Calculated properties

formula & space group & functional & net magnetization [μB/atom] & expt. \\
\hline
V9Ir3Si4 & I-42m & r²SCAN & 0.00 & - \\
spinel CuCr$_{2}$Se$_{4}$ & - & r2SCAN+rVV10 & 0.75 & saturation moment per atom = 0.706 μB (spinel, 4 K) \\